Computed values

CdZn4S5 [P3m1], hole carriers
functional: r²SCAN+SOC
maximum S²σ/τ at 600 K for abs(S) ≥ 100 μV/K: 7.3 ×10¹⁰ W/(m K² s)

Sr3Al4O9 [P-1], hole carriers
functional: r²SCAN+SOC
remark: The holes are so heavy that they may hop rather than move in bands, which the calculation assumes
peak thermoelectric power factor per relaxation time at 300 K: 6.2 ×10¹⁰ W/(m K² s)
peak thermoelectric power factor per relaxation time at 600 K: 7.9 ×10¹⁰ W/(m K² s)
peak thermoelectric power factor per relaxation time at 900 K: 8.1 ×10¹⁰ W/(m K² s)

BiSb3Te3S3 [Cm], hole carriers
functional: HSE06+SOC
peak thermoelectric power factor per relaxation time at 300 K: 10 ×10¹⁰ W/(m K² s)
peak thermoelectric power factor per relaxation time at 600 K: 24 ×10¹⁰ W/(m K² s)
peak thermoelectric power factor per relaxation time at 900 K: 36 ×10¹⁰ W/(m K² s)

GaAlTe2 [P-6m2], hole carriers
functional: r²SCAN+SOC
remark: The undoped crystal's own electrons and holes change the coefficient by 10 μV/K or more up to 10¹⁸ per cm³ at 900 K, and the second set's often at heavier doping and lower temperature too. Those values hang on the gap, and on giving electrons and holes the same relaxation time. r2SCAN usually makes a gap too narrow. HSE06 gives these bands a gap of 1.10 eV
peak thermoelectric power factor per relaxation time at 900 K: 16 ×10¹⁰ W/(m K² s)

MoNiP8 [P-31c], electrons
functional: r²SCAN+SOC
remark: The undoped crystal's own electrons and holes change the coefficient by 10 μV/K or more up to 10²⁰ per cm³ at 300 K, up to 10²¹ at 600 K and up to 10²¹ at 900 K, and the second set's often at heavier doping and lower temperature too. Those values, of which some even have their sign reversed, hang on the overlap, and on giving electrons and holes the same relaxation time. r2SCAN can close a real gap
peak thermoelectric power factor per relaxation time at 300 K: 6.7 ×10¹⁰ W/(m K² s)
peak thermoelectric power factor per relaxation time at 600 K: 11 ×10¹⁰ W/(m K² s)
peak thermoelectric power factor per relaxation time at 900 K: 7.2 ×10¹⁰ W/(m K² s)

Ca4Ta2O9 [P-3c1], hole carriers
functional: HSE06+SOC
remark: The holes are so heavy that they may hop rather than move in bands, which the calculation assumes
peak thermoelectric power factor per relaxation time at 600 K: 5.1 ×10¹⁰ W/(m K² s)
peak thermoelectric power factor per relaxation time at 900 K: 4.9 ×10¹⁰ W/(m K² s)

maricite-type AgMgVO4, conduction-band electrons
functional: HSE06+SOC
maximum S²σ/τ at 300 K for abs(S) ≥ 100 μV/K: 4.5 ×10¹⁰ W/(m K² s)

CdGa4As4S [R3m], hole carriers
functional: HSE06+SOC
peak thermoelectric power factor per relaxation time at 300 K: 3.7 ×10¹⁰ W/(m K² s)
peak thermoelectric power factor per relaxation time at 600 K: 13 ×10¹⁰ W/(m K² s)
peak thermoelectric power factor per relaxation time at 900 K: 25 ×10¹⁰ W/(m K² s)

K(HF)(H2PO4) [P21/c], holes
functional: r²SCAN+SOC
remark: The holes are so heavy that they may hop rather than move in bands, which the calculation assumes
peak thermoelectric power factor per relaxation time at 300 K: 7.3 ×10¹⁰ W/(m K² s)
peak thermoelectric power factor per relaxation time at 600 K: 7.4 ×10¹⁰ W/(m K² s)

Ba3P4O13 [P-1], holes
functional: HSE06+SOC
remark: The holes are so heavy that they may hop rather than move in bands, which the calculation assumes
peak thermoelectric power factor per relaxation time at 300 K: 3.0 ×10¹⁰ W/(m K² s)
peak thermoelectric power factor per relaxation time at 600 K: 3.0 ×10¹⁰ W/(m K² s)
peak thermoelectric power factor per relaxation time at 900 K: 3.4 ×10¹⁰ W/(m K² s)

lithium hexahydroxostannate [P21/c], hole carriers
functional: r²SCAN+SOC
remark: The holes are so heavy that they may hop rather than move in bands, which the calculation assumes
peak thermoelectric power factor per relaxation time at 300 K: 8.1 ×10¹⁰ W/(m K² s)
peak thermoelectric power factor per relaxation time at 900 K: 10 ×10¹⁰ W/(m K² s)

Zn2InGaO5 [P63/mmc], hole carriers
functional: HSE06+SOC
peak thermoelectric power factor per relaxation time at 300 K: 18 ×10¹⁰ W/(m K² s)
peak thermoelectric power factor per relaxation time at 600 K: 44 ×10¹⁰ W/(m K² s)
peak thermoelectric power factor per relaxation time at 900 K: 52 ×10¹⁰ W/(m K² s)

Cu2S [P43212], holes
functional: HSE06+SOC
peak thermoelectric power factor per relaxation time at 300 K: 22 ×10¹⁰ W/(m K² s)
peak thermoelectric power factor per relaxation time at 600 K: 43 ×10¹⁰ W/(m K² s)
peak thermoelectric power factor per relaxation time at 900 K: 58 ×10¹⁰ W/(m K² s)

W2MoS6 [P3m1], hole carriers
functional: HSE06+SOC
maximum S²σ/τ at 300 K for abs(S) ≥ 100 μV/K: 2.9 ×10¹⁰ W/(m K² s)
maximum S²σ/τ at 600 K for abs(S) ≥ 100 μV/K: 7.4 ×10¹⁰ W/(m K² s)

33R-carborundum [R3m], conduction-band electrons
functional: r²SCAN+SOC
peak thermoelectric power factor per relaxation time at 600 K: 32 ×10¹⁰ W/(m K² s)
peak thermoelectric power factor per relaxation time at 900 K: 54 ×10¹⁰ W/(m K² s)

Sn5TeSe4 [C2/m], hole carriers
functional: HSE06+SOC
peak thermoelectric power factor per relaxation time at 600 K: 67 ×10¹⁰ W/(m K² s)
peak thermoelectric power factor per relaxation time at 900 K: 110 ×10¹⁰ W/(m K² s)

CaPdTeO6 [P-31c], holes
functional: r²SCAN+SOC
remark: The holes are so heavy that they may hop rather than move in bands, which the calculation assumes
peak thermoelectric power factor per relaxation time at 300 K: 15 ×10¹⁰ W/(m K² s)

AsTe [P-3m1], holes
functional: r²SCAN+SOC
remark: The undoped crystal's own electrons and holes change the coefficient by 10 μV/K or more up to 10¹⁹ per cm³ at 300 K, up to 10²⁰ at 600 K and up to 10²⁰ at 900 K, and the second set's often at heavier doping and lower temperature too. Those values, of which some even have their sign reversed, hang on the overlap, and on giving electrons and holes the same relaxation time. r2SCAN can close a real gap
peak thermoelectric power factor per relaxation time at 300 K: 9.1 ×10¹⁰ W/(m K² s)
peak thermoelectric power factor per relaxation time at 600 K: 9.5 ×10¹⁰ W/(m K² s)

Ba2GaSnAs [P21/m], hole carriers
functional: r²SCAN+SOC
remark: The undoped crystal's own electrons and holes change the coefficient by 10 μV/K or more up to 10¹⁹ per cm³ at 300 K, up to 10²⁰ at 600 K and up to 10²⁰ at 900 K, and the second set's often at heavier doping and lower temperature too. Those values hang on the gap, and on giving electrons and holes the same relaxation time. r2SCAN usually makes a gap too narrow. HSE06 gives these bands a gap of 0.22 eV
maximum S²σ/τ at 600 K for abs(S) ≥ 100 μV/K: 8.4 ×10¹⁰ W/(m K² s)

Sr3Al2Sn2 [Immm], conduction-band electrons
functional: r²SCAN+SOC
remark: The undoped crystal's own electrons and holes change the coefficient by 10 μV/K or more up to 10²¹ per cm³ at 300 K, up to 10²¹ at 600 K and up to 10²¹ at 900 K, and the second set's often at heavier doping and lower temperature too. Those values hang on the overlap, and on giving electrons and holes the same relaxation time. r2SCAN can close a real gap. HSE06 gives these bands no gap
peak thermoelectric power factor per relaxation time at 300 K: 0.046 ×10¹⁰ W/(m K² s)

Nb2P4O15 [P21], holes
functional: r²SCAN+SOC
remark: The holes are so heavy that they may hop rather than move in bands, which the calculation assumes
peak thermoelectric power factor per relaxation time at 600 K: 1.9 ×10¹⁰ W/(m K² s)

SrBi6O4(PO4)4 [P-1], hole carriers
functional: HSE06+SOC
remark: The holes are so heavy that they may hop rather than move in bands, which the calculation assumes
peak thermoelectric power factor per relaxation time at 900 K: 15 ×10¹⁰ W/(m K² s)

Ga2TeSe4 [I4/m], hole carriers
functional: HSE06+SOC
peak thermoelectric power factor per relaxation time at 300 K: 17 ×10¹⁰ W/(m K² s)
peak thermoelectric power factor per relaxation time at 600 K: 45 ×10¹⁰ W/(m K² s)
peak thermoelectric power factor per relaxation time at 900 K: 61 ×10¹⁰ W/(m K² s)

CuAuSe4 [P21/m], hole carriers
functional: r²SCAN+SOC
remark: The undoped crystal's own electrons and holes change the coefficient by 10 μV/K or more up to 10¹⁹ per cm³ at 300 K, up to 10²⁰ at 600 K and up to 10²⁰ at 900 K, and the second set's often at heavier doping and lower temperature too. Those values, of which some even have their sign reversed, hang on the gap, and on giving electrons and holes the same relaxation time. r2SCAN usually makes a gap too narrow. HSE06 gives these bands a gap of 0.52 eV
peak thermoelectric power factor per relaxation time at 900 K: 31 ×10¹⁰ W/(m K² s)